compound & space group & case & functional & intragranular κ$_{lat}$ along the a axis (grain size 100 nm) [W/(m·K)] & κ$_L$ along b in a single 100 nm grain [W/(m·K)] & phonon thermal conductivity in the c direction inside one 100 nm grain [W/(m·K)] \\
\hline
Ba$_2$CoGe$_2$O$_7$ & P-42$_1$m & evaluated at temperature T = 300 K & r²SCAN+U & 1.6 & 1.6 & 1.4 \\
NaO$_6$SbSr$_3$ & R-3c & evaluated at temperature T = 600 K & r2SCAN & 2.0 & 2.0 & 2.3 \\
InAlTe3 & Cc & at 600 K & r²SCAN+rVV10 & 0.87 & 0.64 & 1.0 \\
Na5PaS5 & C2/m & at 600 K & r2SCAN & 1.0 & 1.8 & 0.98 \\
CdO (cadmium monoxide) & P3m1 & evaluated at temperature T = 300 K & r2SCAN & 7.2 & 7.2 & 5.6 \\
Ba$_2$CaN$_4$W & Fddd & evaluated at temperature T = 300 K & r2SCAN & 0.87 & 0.76 & 0.69 \\
Mn$_2$SnO$_4$ (manganese orthostannate) & Imma & evaluated at temperature T = 300 K & r²SCAN+U & 6.1 & 8.2 & 5.7 \\
KNaNbNdO$_5$ & P4/nmm & evaluated at temperature T = 300 K & r2SCAN & 2.4 & 2.4 & 1.5 \\